Calculated properties

monoclinic Hg5W18O54 (Cm) / HSE06 hybrid DFT / energy of formation -1.9 eV/atom
monoclinic Ti2GeO2 (C2/m) / r2SCAN meta-GGA / energy of formation -2.2 eV/atom
Ga5Ge2 (Cmce) / r2SCAN meta-GGA / energy of formation 0.1 eV/atom
monoclinic ScWAs3 (C2/m) / r2SCAN+rVV10 / energy of formation -0.4 eV/atom
rock-salt CrN (Fm-3m), no spin / r2SCAN meta-GGA / energy of formation -0.2 eV/atom; vs expt.: CrN (Fm-3m): formation enthalpy -117 kJ/mol (298 K)
monoclinic Ba3SrCu2Se4 (P21/m) / r2SCAN meta-GGA / energy of formation -1.8 eV/atom
orthorhombic Hf2TiO5 (Pnma) / r2SCAN+U / energy of formation -3.5 eV/atom
orthorhombic Sc2Ag3Ge3 (Amm2) / r2SCAN meta-GGA / energy of formation -0.4 eV/atom